First-principles data

[RPBE on r²SCAN geometries] Si3N4 (silicon nitride), struck N lattice atom, single run in a 182-atom β-Si3N4 supercell at 0 K, primary knock-on atom on a threefold axis with 3 Si nearest neighbours, launched with 32.6 eV roughly 3° off [11-20], 22° from head-on with one of them, on a line missing the N atom 4.8 Å ahead by 0.2 Å (remark: not checked against measurements): potential energy over the perfect crystal's (at the trajectory's highest frame) = 23.89 eV